{"formula": "In3Al4P4Sb3", "sg": "R3m", "xc": "DFT-LDA", "mean density of states in a window of roughly ±0.4 eV centred on EF [states/eV per atom]": 0.130}